Calculated properties

DFT (PBEsol) gives the band of the antisymmetric C-H stretch of CH3 bonded to N (the lower in wavenumber of 2 such; 2 modes per cell) at the reacting site before the step (O)2Hf(NEtMe)2* + H2O → (O)2Hf(NEtMe)(OH)* + HNEtMe (earlier: Hf(NEtMe)4 binds at O-H and loses NEtMe as HNEtMe, then the grafted group loses NEtMe as HNEtMe to another O-H) on amorphous SiO2 with 4.1 OH per nm² (1.5 nm² cell) (remark: one small patch, and a learned potential made the glass) an average length of the stretching bonds of 1.110 Å.